Simulation summary

- B2Al3P4As (space group R3m, no. 160): r²SCAN lowest zone-center optical phonon frequency (negative if imaginary) 67.77 cm^-1
- SnSi5C6 (space group P3m1, no. 156): r²SCAN theoretical direct band gap 2.284 eV
- AlInPSb (space group Pmm2, no. 25): PBEsol maximum first-shell Al–neighbour separation r_max 2.634 angstrom
- MgCdZn2Se4 (space group P3m1): PBEsol ΔEf -0.75 eV per atom